Computed values

Formula & Space group & Case & Functional & sub-direct-gap refractive index n(546 nm) & Double refraction at 546 nm (if that is longer than the direct-gap wavelength) \\
\hline
Na$_{2}$Ti$_{3}$O$_{7}$ & P2$_{1}$/m & gap: own, wavelength: 546, thickness: 500 & r2SCAN with independent particles and r2SCANh's gap, at 546 nm & 2.12 & 0.076 \\